{"compound": "AgIn₂₆As₂₆I", "space_group": "R3m", "method": "HSEsol", "volume per atom [Å³/atom]": 27.9}
{"compound": "La₄Pd₂ThTe₈ (101̄) surface", "space_group": "P2", "method": "the study of adsorption in HSE06+D4 (starting from r2SCAN+rVV10's structures)", "CO adsorption energy (HSE06+D4) [eV]": -1.18}
{"compound": "TiMoB₃", "space_group": "Cmcm", "method": "r²SCAN", "formation energy from the elements [eV per atom]": -0.87}
{"compound": "Pb₂Y₂O₇", "space_group": "Fd3̄m", "method": "HSE06", "formation energy from the elements [eV per atom]": -2.12}
{"compound": "SrBi₂O₆", "space_group": "P3̄1m", "method": "HSE06", "calculated electronic band gap [eV]": 2.80, "experimental value": "optical gap 1.93 eV (diffuse reflectance)"}
{"compound": "MgCl₂·2H₂O", "space_group": "C2/m", "method": "G0W0@r2SCAN", "lowest direct QP gap from one-shot GW starting from r2SCAN [eV]": 8.96, "difference between the direct and fundamental band gaps (G0W0 from r2SCAN) [eV]": 0.00}
{"compound": "Li2Mo2Se3", "space_group": "P-1", "method": "r²SCAN", "formation energy from the elements [eV per atom]": -0.92}
{"compound": "Ti₃AlSi₅ (133) surface", "space_group": "Cmcm", "method": "r²SCAN", "specific surface energy [J/m²]": 1.72}
{"compound": "Ba₂Bi₂O₅", "space_group": "Pnnm", "method": "r2SCAN+U", "volume per atom [Å³/atom]": 18.2}
{"compound": "KLa₅Zn₂Ge₂O₆", "space_group": "P3̄m1", "method": "r²SCAN", "formation energy from the elements [eV per atom]": -2.39}
{"compound": "NdMoN₃", "space_group": "R3̄c", "method": "r²SCAN", "volume per atom [Å³/atom]": 12.4}
{"compound": "Li2BiTaO6", "space_group": "P2/c", "method": "r2SCAN+rVV10", "calculated electronic band gap [eV]": 2.15}
{"compound": "RbPa3O8", "space_group": "R-3m", "system": "(0001) surface", "method": "r2SCAN+rVV10", "specific surface energy [J/m²]": 0.69}
{"compound": "Bi₂Si₃O₉", "space_group": "P6₃/m", "method": "a calculation of effective masses (r2SCAN on HSE06's structure, without spin-orbit coupling)", "absolute CBM offset between spin channels [eV]": 0.00, "energy separation to the next conduction band at the CBM [eV]": 1.35, "minimum VB1–VB2 splitting over states near the VBM [eV]": 0.23, "lowest hole effective mass in any crystal direction [m_0]": 1.59, "largest principal effective mass of holes [m_0]": 3.17, "absolute VBM offset between spin channels [eV]": 0.00}
{"compound": "In₆MoO₁₂", "space_group": "R3̄", "method": "HSE06", "calculated electronic band gap [eV]": 3.67}
{"compound": "Hf2TaNbC4", "space_group": "P2/m", "method": "r²SCAN", "mass per unit volume [g/cm3]": 11.97, "E_compound − E_competing phases [meV atom⁻¹]": -1, "energy of cohesion [eV per atom]": 8.10, "density of states at the Fermi energy [per eV per atom]": 0.30}
{"compound": "Cu5In2Al3O10", "space_group": "C2/m", "method": "the study of doping limits (r2SCAN, against HSE06's band edges)", "E_pin(p-type) − E_VBM [eV]": -0.54, "n-type doping limit below the conduction band minimum [eV]": 1.57}
{"compound": "TcSn₁₅Ge₃₁Si₁₆O", "space_group": "P1", "method": "r²SCAN", "shear modulus [GPa]": 45, "E-modulus [GPa]": 109}
{"compound": "LiThSnP₃", "space_group": "P3̄m1", "method": "an optimally tuned hybrid (PBE-based)", "tuned short-range exact-exchange mixing parameter [%]": 20.1, "Wannier function spread (tuning orbital) [Å²]": 3.70}
{"compound": "Ho2MgGeO6", "space_group": "Pmc21", "method": "HSE06", "volume per atom [Å³/atom]": 12.3}
{"compound": "Co₂Zr₂₅Br₄₈ (101̄1) surface", "space_group": "R3m", "method": "r2SCAN+rVV10", "specific surface energy [J/m²]": 0.54}
{"compound": "TiNb2C3", "space_group": "Immm", "system": "interstitial H", "method": "r²SCAN", "change in total magnetic moment of the cell on adding one H atom [μB]": 0.00}
{"compound": "CaRh3Zn2", "space_group": "P6/mmm", "system": "(20-21) surface", "method": "PBEsol", "specific surface energy [J/m²]": 1.57}
{"compound": "Cd₄S₃Cl₂", "space_group": "I4̄m2", "method": "r2SCAN+rVV10", "magnetic moment per atom [μ_B/atom]": 0.00}
{"compound": "Ni₆OsZn", "space_group": "Fm3̄m", "method": "r²SCAN", "formation energy from the elements [eV per atom]": 0.00}
{"compound": "ordered Cs₂NiTe₂.₅S₀.₅", "space_group": "P1", "system": "gap: HSE06, wavelength: 589, thickness: 500", "method": "r2SCAN with spin-orbit coupling, by independent particles and with the shift to HSE06's gap, at long wavelengths", "zero-frequency IPA refractive index n(0) including spin–orbit interaction": 2.67, "static-limit birefringence Δn(0) at the independent-particle level (SOC included)": 1.21}
{"compound": "CdI2-type SiS₂", "method": "HSE06", "calculated minimum vertical gap between the valence and conduction bands [eV]": 2.86}
{"compound": "Ba₂ZnH₂O₂", "space_group": "I4/mmm", "method": "HSE06", "calculated minimum vertical gap between the valence and conduction bands [eV]": 3.48, "calculated band gap with SOC [eV]": 2.63, "mass per unit volume [g/cm3]": 5.29, "E_compound − E_competing phases [meV atom⁻¹]": 100}
{"compound": "RbSrGa(PO₄)₂", "space_group": "C222", "method": "r²SCAN", "magnetic moment per atom [μ_B/atom]": 0.00}
{"compound": "Ba3Sc2O5F2", "space_group": "I4/mmm", "method": "HSE06", "calculated electronic band gap [eV]": 5.47}
{"compound": "TlInCl₂", "space_group": "P2₁3", "system": "ion: Cl, by: vacancy, directions: 3", "method": "r2SCAN+rVV10 (on a learned potential's structures, which DFT didn't relax again where its forces were small, with any size correction from that potential's own relaxations)", "chlorine vacancy migration energy for three-dimensional diffusion [eV]": 0.19}
{"compound": "AlTiO3", "space_group": "P-1", "method": "r2SCAN+U", "formation energy from the elements [eV per atom]": -3.24}